DFT results

compound, method, remark, 0 K thermochemical limit for the reaction [eV]
dissociative ionization of gaseous BH2(NCO) into BH(NCO) + H⁺ + 2 e⁻ by electron impact, ωB97M-V//ωB97X-D3(BJ), not checked against measurements, 17.84
Br⁻ + SnF⁺ ion-pair channel of gas-phase SnFBr under electron impact, r2SCAN-D4//ωB97X-D3(BJ), not checked against measurements, 7.58